Simulation summary

compound	symmetry	system	theory	result
MnFePt2Ni4	Pmm2	-	BEEF-vdW	electronic density of states near the Fermi level (within about 0.2 eV) 0.740 states/eV per atom; near-E_F spin polarization -33.10 %; largest atomic spin magnetic moment 3.449 μ_B
tetragonal SnLa3N2	I4/mmm, no. 139	in the unit cell of La3SnO2	SOGGA11	electronic density of states near the Fermi level (within about 0.2 eV) 0.643 states/eV per atom